Calculated properties

r²SCAN gives Ac1 La2 Np1 O8 in Cmcm, orthorhombic an enthalpy of formation of -3.44 eV atom⁻¹.

As measured, Hg3 Li1 (P63/mmc) has a formation enthalpy of -26.8 kcal/mol. r²SCAN predicts that Hg3 Li1 in Fm-3m, cubic has an enthalpy of formation of -0.18 eV atom⁻¹.

r²SCAN gives Ge2 Li1 N3 in Cmc21, orthorhombic an enthalpy of formation of -0.38 eV atom⁻¹.

r²SCAN gives Ag3 Au4 Mg1 Pr2 in R-3m, rhombohedral an enthalpy of formation of -0.53 eV atom⁻¹.